Simulation summary

Formula & Space group & System & Theory & Remark & Result \\
\hline
Lu6In2O & Fm-3m & +1% biaxial strain in the (001) plane & r2SCAN meta-GGA & - & density 10.21 g/cm³; mean distance to the nearest neighbour 2.570 Å; shortest distance from In to its first shell of neighbours 3.329 Å; longest distance from In to its first shell of neighbours 3.361 Å; strain normal to the (001) plane -0.917 % \\
CuAg6Sn2 & P-62m & - & r2SCAN meta-GGA & doubtful: the k-mesh, or the interpolation on it, may be too coarse & density of states within about 0.2 eV of the Fermi level 0.226 states/eV per atom \\
MgBeZn3Se5 & Imm2 & - & PET-MAD-S 1.6 (machine-learned potential) & - & bulk modulus 60 GPa \\
rubidium cobalt hydride (Rb3CoH6) & Fm-3m, #225 & under biaxial strain of +2.4% in the (111) plane & r2SCAN meta-GGA & - & volume 15.8 Å³/atom \\
Cs2TaCl4I2 & I4/mmm, #139 & - & HSE06 hybrid DFT & - & volume 37.4 Å³/atom \\
mercury sulfide (HgS) & Pm-3m, #221 & in the unit cell of PbS & GGA-PBEsol & - & density of states within about 0.2 eV of the Fermi level 1.216 states/eV per atom; mean Fermi velocity 3.723 10⁵ m/s \\
Co-Cu compound CoCu7 & Fm-3m, #225 & - & r2SCAN meta-GGA & not the ground state & net magnetic moment 0.22 μB/atom \\
C4H4N6S2 & C2/c, #15 & pressurized to 2 GPa & HLE16 & - & calculated smallest direct gap 3.699 eV \\
zirconium sulfide (Zr5S8) & R-3m, #166 & - & GFN1-xTB (tight binding) & doubtful: it relaxed to a cell whose proportions differ from the given one's by over 8% & elastic constant C33 50.30 GPa; elastic constant C44 22.31 GPa; Poisson's ratio (Hill average) 0.294; longitudinal speed of sound in a polycrystal 4.194 km/s; transverse speed of sound in a polycrystal 2.265 km/s; elastic Debye temperature 267.7 K \\
BiSF & P3m1, #156 & - & rev-vdW-DF2 & - & volume 20.7 Å³/atom \\
Ni-Al compound Ni5Al6 & Immm, #71 & - & PET-OMat-S (machine-learned potential) & - & shear modulus (Hill average) 70.89 GPa; Young's modulus (Hill average) 182.2 GPa; Poisson's ratio (Hill average) 0.285; longitudinal speed of sound in a polycrystal 6.625 km/s; transverse speed of sound in a polycrystal 3.633 km/s; elastic Debye temperature 515.5 K \\
Fe-Co-Ni compound Fe3CoNi12 & P4/mmm, #123 & - & vdW-DF2 & - & calculated band gap 0.00 eV \\
Hf3ZrO8 & P-4m2 & -2% biaxial strain in the (110) plane & GGA-PBEsol & - & energy relative to the unstrained cell 13.64 meV/atom; mean in-plane stress, positive in tension -10.15 GPa \\
La-Fe-Sn compound LaFeSn2 & Cmcm, #63 & - & MACE-MPA-0 (machine-learned potential) & - & volume 24.6 Å³/atom \\
Ga2SSe2 & Immm, #71 & - & WC & - & density of states within about 0.2 eV of the Fermi level 0.386 states/eV per atom \\
cesium scandium manganese bromide (CsScMnBr6) & P312, #149 & - & GGA-PBEsol & - & formation energy -1.57 eV/atom \\